Simulation summary

## Ti₂SiN in P6₃/mmc, substitutional Bi impurity at the Si site (Bi_Si), 1 out of 8
PET-OMat-S (machine-learned potential) results
substitution energy: 2.23 eV

## Li₃VOF₅ in P1, neutral Li vacancy (Vac_Li) (site 1 of 3), 30-atom supercell
HSE06 results
calculated widest gap near the Fermi level: 1.960 eV
calculated gap between filled and empty levels: 0.265 eV
net spin moment of the cell: 2 μB
largest spin moment on one atom: 1.046 μB

## SrMnPdAs2 in I-4m2, (100) surface, 8.3 Å film
HSEsol results
calculated band gap: 0.00 eV

## Cs₃Bi₃S₃TeSe₂ in Cm
HSE06 results
calculated band gap: 1.74 eV

## Ba₃MgZn₅Sb₆ in P31m
PET-OMat-S (machine-learned potential) results
formation energy: -0.53 eV per atom

## CsK2Au2 in Cmc21
r²SCAN results
density of states within about 0.2 eV of the Fermi level: 0.505 states/eV per atom

## MgSeO₄ in Pnma, substitutional Ba impurity at the Mg site (Ba_Mg), 1 out of 8
DSH results
calculated widest gap near the Fermi level: 8.279 eV
calculated gap between filled and empty levels: 8.279 eV

## TiTa₃NbC₅ in Cm, neutral Ta vacancy (V_Ta) (site 3 of 3), 30-atom supercell
HSE06 results
density of states within about 0.4 eV of the Fermi level: 0.209 states/eV per atom

## ordered Sn₀.₂₅Si₀.₂₅Ge₀.₅ in P1
HSE03 results
calculated widest gap near the Fermi level: 0.522 eV
calculated gap between filled and empty levels: 0.522 eV

## ordered Cd₀.₃₇₅Zn₀.₆₂₅S₀.₆₂₅Se₀.₃₇₅ in Pm, substitutional P impurity at the Se site (P_Se) (next to 3 Cd and 1 Zn), 1 out of 6
r2SCAN+rVV10 results
remark: doubtful: the moment doesn't fit the electron count, so bands are partly filled on this k-mesh
net spin moment of the cell: 0.778 μB
largest spin moment on one atom: 0.240 μB

## Y5ScAl4 in P4/mmm
PET-MAD-S 1.6 (machine-learned potential) results
bulk modulus: 56 GPa

## Mg₅In₆Al in Immm
r²SCAN results
lattice constant a: 4.536 Å
lattice constant b: 8.725 Å
lattice constant c: 13.61 Å

## Zr₂TiIn in P4/mmm, neutral Ti vacancy (V_Ti), relative to the pure elements, supercell of 32 atoms
HSE06 results
remark: doubtful: it includes the strain energy of another functional's geometry
formation energy: 1.56 eV

## Ca₃Cu₂Zn₂Sb₄ in P3̄m1
LDA results
density of states within about 0.4 eV of the Fermi level: 0.114 states/eV per atom

## Cs₂NaYCl₆ in Fm3̄m, neutral H at an interstitial site (Hᵢ), 30-atom supercell
HSE06 results
calculated widest gap near the Fermi level: 4.463 eV
calculated gap between filled and empty levels: 4.463 eV
net spin moment of the cell: 1 μB
largest spin moment on one atom: 0.822 μB

## pyrochlore Sc₂Si₂O₇
OFR2 results
onset of strong absorption (10 per μm): 4.819 eV
reflectance at 589 nm: 13.31 %
refractive index at 589 nm: 2.148
extinction coefficient at 589 nm: 0.000
refractive index at 193 nm: 2.352
extinction coefficient at 193 nm: 0.988
experiment: Sc2Si2O7 (thortveitite, C2/m): refractive index 1.809 (single crystal, at 589 nm, greatest principal value)

## ordered TiCl₁.₅I₁.₅ in Amm2, neutral Cl-on-I antisite (Cl_I) (site 1 of 2), 32-atom supercell
BEEF-vdW results
density of states within about 0.4 eV of the Fermi level: 0.935 states/eV per atom
spin polarisation near the Fermi level: 6.05 %
net spin moment of the cell: 0.373 μB
largest spin moment on one atom: 0.076 μB

## CdMn₂Br₆ in P3̄1m, 2D form, 1-layer
r2SCAN+rVV10 results
cleavage energy: 0.20 J/m²

## (112̄0) TaW₂MoP₄ surface in P6̄m2, film thickness 6.5 Å
SevenNet-l3i5 (machine-learned potential) results
surface energy: 2.07 J/m²

## (100) FePt₂Ni surface in I4̄m2, film thickness 5.6 Å
LDA results
remark: doubtful
spin polarisation near the Fermi level: -46.92 %

## (100) CaZn₂GaAl surface in Imm2, film thickness 6.1 Å
HSE06 results
calculated band gap: 0.00 eV

## MgGaAlSe2TeS in P1
HSE06 results
volume: 26.4 Å³ per atom

## hexagonal La₂O₃ in P3̄m1, substitutional Pb impurity at the La site (Pb_La), 1 out of 18
PBEsol results
net spin moment of the cell: 0.999 μB
largest spin moment on one atom: 0.202 μB

## BiAsS₃ in Pnma
PBEsol results
elastic Debye temperature: 183.2 K